First-principles data

Crystal & System & Method & Remark & C_Q(¹⁷O) [MHz] \\
\hline
amorphous InGaZnO4 (cooled at 3 K/ps) & O atom (bonded to 3 Ga; 2.54 Å from the defect) at an O vacancy holding two H (charge +2; as one H on metal and a hydroxyl; the missing O was bonded to 3 Ga; nearest metals Ga at 1.6 Å, Ga at 2.1 Å, Ga at 2.7 Å, Ga at 2.9 Å and In at 3.4 Å) & HSE06 on r2SCAN geometries & such values missed their lab check; a learned potential made the glass; includes a lasting rearrangement of the glass & 5.34 \\